ordered In₀.₂Ga₀.₈P₀.₂As₀.₈ (R3m)
functional: hybrid DFT (HSE06)
calculated Eg (direct): 0.841 eV
mh* (harmonic average over directions): 0.171 m_0

PNO (I2₁2₁2₁), -1.6% uniaxial strain along [100]
functional: hybrid DFT (HSE06)
calculated Eg (direct): 7.213 eV

LaHBrI (R3m), at 2 GPa
functional: HSE06+D3
calculated Eg (direct): 4.365 eV

AgPbTeF (P4/nmm)
functional: evGW@r2SCAN
calculated Eg (direct): 1.790 eV

CaCdZn₂Te₄ (P4̄m2)
functional: hybrid DFT (HSE06)
calculated Eg (direct): 1.975 eV

ordered RbSe₀.₇₅S₀.₂₅ (P3m1)
functional: rev-vdW-DF2
calculated Eg (direct): 0.996 eV

ZrAs₂O₆F₂ (P3̄m1)
functional: TPSS
calculated Eg (direct): 4.161 eV

Sr₂ZnWO₆ (I4/m)
functional: WC
calculated Eg (direct): 3.281 eV